Simulation summary

the gas-phase ion-pair formation e⁻ + AuMe(N2) → Au(N2)⁻ + CH3⁺ + e⁻ was studied in ωB97M-V//ωB97X-D3(BJ) (remark: not checked against measurements), where its thermochemical threshold Eth(0 K) equals 10.93 eV.